First-principles data

r²SCAN+rVV10 gives a free-standing (111) film of 10 cation layers cut from polar orthorhombic (Pca21) Hf0.5Zr0.5O2 (polar axis c, Hf and Zr in alternate planes, with 1 × (OH⁻ added on the positive face and H⁺ added on the negative face) per 45 Å² cell) (remark: not checked against measurements) a change from the bulk in the spacing between cation layers 1 and 2 (counted from the polarization's positive face) of 0.4 %, a change from the bulk in the spacing between cation layers 2 and 3 (counted from the polarization's positive face) of -0.2 %, a change from the bulk in the spacing between cation layers 3 and 4 (counted from the polarization's positive face) of -0.1 %, a change from the bulk in the spacing between cation layers 4 and 5 (counted from the polarization's positive face) of 0.0 %, a change from the bulk in the spacing between cation layers 5 and 6 (counted from the polarization's positive face) of 0.0 % and a change from the bulk in the spacing between cation layers 6 and 7 (counted from the polarization's positive face) of 0.0 %. r²SCAN+rVV10 predicts that a polar o-phase (Pca21) HfO₂ (111) film with 5 layers of metal ions and vacuum on both sides (polar axis: c, supercell: 1×2, negative-to-positive face transfer: 1 O²⁻ per 90 Å²) (remark: not checked against measurements) has a change from the bulk in the spacing between cation layers 1 and 2 (counted from the polarization's positive face) of -0.6 % and a change from the bulk in the spacing between cation layers 2 and 3 (counted from the polarization's positive face) of -0.3 %.